formula  symmetry  case  theory  result
BaAg4Al4  I422  (310) surface  r2SCAN meta-GGA  electron work function 3.77 eV
tetragonal Ga1 Hf2 O8 Ta1  I-42m, No. 121  -  r2SCAN meta-GGA  density ρ 9.64 g/cm^3; decomposition energy ΔE_d (compound minus competing phases) 58 meV atom⁻¹; cohesive energy 7.04 eV/atom
BaTaVO6  Pmc21  -  an optimally tuned hybrid (PBE-based)  tuned SR EXX fraction 14.2 %; spread of the Wannier function used for tuning 1.24 Å²
TaMoCN  P3m1  (10-12) surface  r2SCAN meta-GGA  surface formation energy 3.24 J/m^2